First-principles data

Ga2BiSb (space group I-42d), face: (0 0 1), rich: Bi; r2SCAN+rVV10; surface energy of the lowest termination of (001) at the Bi-rich limit 0.67 J/m²